Simulation summary

Compound	Space group	Theory	Mean distance from the Na site to its 9 nearest neighbours [Å]
monoclinic Au1 Cu1 Na2 Se2	C2/m, No. 12	DFT (r2SCAN)	3.243
NaGaBr3	C2/m	DFT (r2SCAN)	3.517